{"formula": "a Si dangling bond (backed by two O and one Si) near the interface of SiO2 on Si0.75Ge0.25(110) strained to Si", "case": "1.4 Å into the amorphous SiO2 from interface 1, total charge 0, reaction: Si-H + HCl → Si-Cl + H2", "xc": "RPBE + transition-state theory with a kT/h prefactor", "remark": "one path at one site in one model; not checked against measurements", "base-10 logarithm of the zero-point-corrected forward rate in s⁻¹ at 125 °C": -2.2, "base-10 logarithm of the zero-point-corrected forward rate in s⁻¹ at 400 °C": 4.2}
{"formula": "•Ga≡N3 defect near the interface of SiO2 on polar-face GaN", "case": "0.7 Å into the GaN from interface 1, the Ga face, (0001), of GaN against SiO2, total charge 0, reaction: Ga• + H2S → Ga-SH + H", "xc": "HISS + transition-state theory with a kT/h prefactor", "remark": "one path at one site in one model; the dangling bond's spin starts on another atom; a route with other bond changes is lower; the released atom ends up bonded, not free; not checked against measurements", "base-10 logarithm of the zero-point-corrected forward rate in s⁻¹ at 125 °C": -9.2, "base-10 logarithm of the zero-point-corrected forward rate in s⁻¹ at 400 °C": 0.1, "log10 k_r (s⁻¹, ZPE-corrected, T = 125 °C)": 0.4, "log10 k_r (s⁻¹, ZPE-corrected, T = 400 °C)": 5.7}
{"formula": "three-coordinated Si defect (2 × Si, 1 × O neighbors) near the interface of Si(001) with HfSiO4", "case": "0.6 Å into the Si from interface 2, the lower (001) face of Si against HfSiO4, total charge 0, reaction: Si-H + HF → Si-F + H2", "xc": "r2SCAN+rVV10 + transition-state theory with a kT/h prefactor", "remark": "one path at one site in one model; an end point may not be fully relaxed; more than one step, with one saddle converged; HSE06 and r2SCAN have different tops; not checked against measurements", "base-10 logarithm of the zero-point-corrected forward rate in s⁻¹ at 125 °C": -3.6, "base-10 logarithm of the zero-point-corrected forward rate in s⁻¹ at 400 °C": 3.4, "log10 k_r (s⁻¹, ZPE-corrected, T = 125 °C)": -15.1, "log10 k_r (s⁻¹, ZPE-corrected, T = 400 °C)": -3.4}